{"compound": "MnRh₃Ge₂", "space_group": "P6₃/mmc", "method": "r2SCAN meta-GGA", "unscreened plasma energy of free electrons [eV]": 4.86, "least unscreened plasma energy over polarisations [eV]": 3.19, "lowest plasmon [eV]": 20.81, "plasmonic quality −ε1/ε2 at 633 nm": 0.11, "sunlight absorbed by an opaque piece [%]": 42, "daylight through a 10 nm film [%]": 27}
{"compound": "Ag₂InBS₄", "space_group": "I4̄", "method": "r2SCAN meta-GGA", "elastic constant (C11) [GPa]": 96.4, "elastic constant (C12) [GPa]": 63.1, "elastic constant (C13) [GPa]": 64.1, "elastic constant (C33) [GPa]": 88.6, "elastic constant (C44) [GPa]": 16.7, "elastic constant (C66) [GPa]": 27.5}